We ran DFT-r2SCAN on an O atom (bonded to 3 In and 1 Ga; 2.63 Å from the defect) at interstitial H (charge -1; as a hydroxyl; nearest metals Zn at 2.3 Å, In at 2.5 Å, In at 2.6 Å, In at 2.6 Å and In at 2.8 Å) in amorphous phase of In-Ga-Zn-O with 4:1:1 cation stoichiometry (remark: not checked against measurements; a learned potential made the glass; it may ionize in a larger cell; metals trap two of the electrons, and in HSE06 such forms are almost never as stable as charge +1; without the cell's charged background, about 0.2 eV higher per unit of positive charge; with the core hole its sign may differ) and found that its initial-state O 1s binding-energy shift (relative to its element's mean in the defect-free film) is -0.01 eV and its initial-state O 1s binding-energy shift (relative to the same atom without the defect) is -0.06 eV. We ran B2GP-PLYP-D3(BJ)//ωB97X-D3(BJ) on dissociative electron attachment to gas-phase Se(CF3)2 forming CF3⁻ and Se(CF3) (remark: not checked against measurements) and found that its thermochemical threshold energy at 0 K is 0.93 eV. We ran PBE0-D3(BJ) on gaseous Mo(PF3)3 and found that its Mo-P distance (centre to ligand) is 2.197 Å, its intrinsic atomic orbital charge on the central Mo is -0.35 e and its Bader charge on the central Mo is 0.55 e. We ran rev-vdW-DF2//r2SCAN+rVV10 on the reaction O-H* + Hf(MeCp)2Me(OMe) → O-Hf(MeCp)2(OMe)* + CH4 (Hf(MeCp)2Me(OMe) = methoxo(methyl)bis(methylcyclopentadienyl)hafnium) on hydroxylated (-111) surface of monoclinic ZrO2, with 4.5 bridging OH groups per nm² (1.33 nm² surface unit cell) (remark: r2SCAN+rVV10 missed its lab check on barriers; includes a rearrangement of the surface; other bonds change too) and found that its activation barrier (from the adsorbed state) is 0.61 eV. When interstitial B in monoclinic HfO2 (space group P21/c) (net spin 0 μB at charge +3 and 1 μB at charge +2, in a metastable form at charge +3) is calculated with HISS (remark: one charge is never the lowest (negative U); such values missed their lab check), the vertical photoionization energy (electron release from charge +2) is 4.07 eV. We ran DFT (LDA) on anatase-type TiO2 containing 1 oxygen vacancy and 2 Ti-site La for every 24 formula units (lowest-energy ordering found, stress-free Pmm2 structure, ideal anatase setting with a ≤ b) (remark: the same calculation in r2SCAN+rVV10 missed its lab check; the anatase cell is partly reconstructed; the cell is polar, so this may be a frozen ferroelectric's response) and found that its soft-mode frequency along a is 230 cm-1, its soft-mode frequency along b is 39 cm-1, its soft-mode frequency along c is 301 cm-1, its soft-mode share of the ionic permittivity along a is 0.16, its soft-mode share of the ionic permittivity along b is 0.12 and its soft-mode share of the ionic permittivity along c is 0.21. When the reaction Ru(EtCp)(NC4H4) → Ru(EtCp)* + NC4H4* (Ru(EtCp)(NC4H4) = (ethylcyclopentadienyl)(pyrrolyl)ruthenium) at a full inhibitor layer of aniline (bound by aniline → C6H6N* + ½ H2; 1.9 per nm²), less one molecule per cell, on bare (0001) face of ruthenium (at a gas pressure of 10 Pa, in a 1.57 nm² simulation cell) is calculated with transition-state theory on rev-vdW-DF2//r2SCAN+rVV10 (remark: not checked against measurements; with estimated vibrations), the Arrhenius activation energy of the reaction from the adsorbed state (250 °C) is 0.82 eV, the log10 of the rate constant of the reaction from the adsorbed state in s⁻¹ (250 °C) is 5.2, the log10 of the reverse rate constant in s⁻¹ (250 °C) is 11.2 and the log10 of the forward rate per site in s⁻¹, ignoring the reverse reaction (250 °C) is 4.1. When the splitting of SiBrCH3* into CH3* and SiBr* on the NbSi2(10-12) surface with silicon as the outermost layer is calculated with rev-vdW-DF2 (remark: not checked against measurements), the reaction energy (each species adsorbed separately) is -0.56 eV. We ran rev-vdW-DF2 on N2O on the bare Ta-terminated θ-TaN(0001) surface (coverage 1.12 per nm², reacted: split into N2 (on Ta) and O (on Ta), 1 N-O bond opened) (remark: the same calculation in r2SCAN+rVV10 missed its lab check; the surface is metastable, as it has a lower form; other products may be lower) and found that its reactive adsorption energy from the gas (negative if exothermic) is -8.44 eV. When cubic Cu4InMg (space group F-43m) (monocrystalline with (111) top facet, current flow in the plane of that facet and normal to [10-1], zero surface specularity) is calculated with r2SCAN + a Boltzmann size-effect model (remark: not checked against measurements; its bulk resistivity comes from a calculation that missed its lab check), the square-wire resistivity at 295 K (5 nm wide) is 27.6 μΩ cm, the square-wire resistivity at 295 K (10 nm wide) is 18.0 μΩ cm and the square-wire resistivity at 295 K (20 nm wide) is 13.2 μΩ cm. When vacant O site in amorphous In–Ga–Zn oxide (In:Ga:Zn = 2:1:1) (simulation cell of 171 atoms, sample ID 3) is calculated with DFT-r2SCAN (remark: a learned potential made the glass; not checked against measurements), the mean energy over all O sites, relative to the most stable form found (charge +2, each only locally relaxed) is 1.44 eV and the standard deviation of the energy over all O sites (charge +2, each only locally relaxed) is 0.52 eV. We ran PBEsol ΔSCF on HSE06 geometries on an O atom (bonded to 4 La at 2.32 to 2.63 Å; 5.8 Å into the amorphous La2O3 from the interface) in a stack of amorphous HfO2 with an amorphous La2O3 overlayer (remark: atoms' shifts narrowly missed their lab check; one small model of the interface) and found that its core-level O 1s binding-energy shift (relative to the mean line inside the amorphous La2O3) is 0.07 eV, its initial-state part of the O 1s shift (relative to the mean line inside the amorphous La2O3) is 0.05 eV and its final-state (screening) part of the O 1s shift (relative to the mean line inside the amorphous La2O3) is 0.02 eV. When an unsupported ultrathin film of rutile-phase SnO2 (P42/mnm) consisting of 4 cation planes parallel to (110) (after in-plane lattice relaxation, areas referred to the as-cut slab, bare surfaces) is calculated with r2SCAN+rVV10 (remark: not checked against measurements), the mean bond length of O bound to 2 cations (at the surface) is 1.97 Å, the mean Bader charge of O bound to 2 cations (at the surface) is -1.20 e, the mean bond length of O bound to 3 cations (at the surface) is 2.07 Å and the mean Bader charge of O bound to 3 cations (at the surface) is -1.26 e. When the reaction Si-O + HCl → Si-Cl + H-O of one molecule with one Si-O bond in SiO2 (amorphous) (site selected for a low-lying product state, Si–O distance 1.63 Å, first shell of 4 O for the attacked Si and 2 Si for the leaving O, Si–O–Si = 143°) is calculated with r2SCAN on r2SCAN+rVV10 geometries (remark: barely checked against measurements; a learned potential made the glass; probably about 0.2 eV too low, to judge by coupled cluster on molecules), the transition-state energy (relative to the free gas and the empty glass) is 1.19 eV and the activation barrier (from the molecule's lowest state beside the bond) is 1.41 eV. We ran rev-vdW-DF2//r2SCAN+rVV10 on chlorotrimethylsilane adsorbed on bare TiN(100) surface (1.16 nm² surface unit cell) (remark: not checked against measurements; its electronic state is in doubt) and found that its molecular adsorption energy (negative if bound) is -0.57 eV. When the reaction Hacac* → acac* + H* on Al/Rh-terminated RhAl(110) (Hacac: acetylacetone (enol), acac: acetylacetonate) is calculated with rev-vdW-DF2 (remark: not checked against measurements), the reaction energy (each species adsorbed separately) is -0.60 eV. When the reaction CoCp(CO)2* + O* → CoCp(CO)* + CO2* on Co(0001) is calculated with r2SCAN+rVV10//rev-vdW-DF2 (remark: the same calculation in rev-vdW-DF2 missed its lab check; its magnetic state may differ from rev-vdW-DF2's; only an estimate, as no saddle converged; the top lies below the separated reactants or products), the activation barrier from the separately adsorbed reactants is 0.81 eV. When the gas-phase ion-pair formation e⁻ + TiCl2(OEt) → TiCl(OEt)⁺ + Cl⁻ + e⁻ is calculated with PBE0-D3(BJ)//ωB97X-D3(BJ) (remark: not checked against measurements), the thermochemical threshold energy at 0 K is 8.22 eV. When an N atom (bonded to 2 H and C, and to Si of the surface) of intact adsorbed MeNH2 on bare CoSi2(111), ending in a Si-Co-Si trilayer (coverage 0.91 per nm²) is calculated with PBEsol ΔSCF on r2SCAN+rVV10 geometries (remark: its lab check passed, but had no case like this), the core-level N 1s binding energy (from the Fermi level, calibrated to one measured line) is 400.91 eV. When aniline adsorbed on Mo(110)-(2×1)-O (0.5 ML, threefold hollow sites) (1.12 nm² surface unit cell) is calculated with rev-vdW-DF2//r2SCAN+rVV10 (remark: not checked against measurements), the molecular adsorption energy (negative if bound) is -1.22 eV. When ion-pair dissociation of gaseous HfO into Hf⁺ and O⁻ by electron impact is calculated with PBE0-D3(BJ)//ωB97X-D3(BJ) (remark: not checked against measurements; includes a large, rough spin-orbit shift; an atom's spin-orbit lowering may be too small), the thermochemical threshold energy at 0 K is 13.37 eV. When the gas-phase reaction AlH2(NMe2) → AlH(NMe2) + H is calculated with a collision-limit estimate on CCSD(T)//PBE0-D3(BJ) (remark: not checked against measurements), the log10 of an upper bound on the high-pressure rate constant in s⁻¹ (200 °C) is -22.8, the log10 of an upper bound on the high-pressure rate constant in s⁻¹ (300 °C) is -15.8 and the log10 of an upper bound on the high-pressure rate constant in s⁻¹ (400 °C) is -10.9. When a free-standing (100) nanofilm (thickness 2.94 nm) of cubic Pt (space group Fm-3m) (15 monolayers) is calculated with RPBE on rescaled PBEsol geometries (remark: not checked against measurements), the excess energy over the bulk crystal (0 K) is 0.107 eV/atom and the excess energy per nominal surface area (0 K) is 1.61 J/m². We ran r2SCAN+rVV10 with HSE06 band edges on Ru replacing Hf (RuHf) in CdI2-type HfS2 (under the most favourable growth conditions for the dopant, Δμ_Ru = -1.91 eV and Δμ_Hf = -5.1 eV relative to the elemental phases) (remark: a lower state may be missing; not checked against measurements) and found that its formation energy with Fermi level at valence band top (charge +2) is 1.96 eV.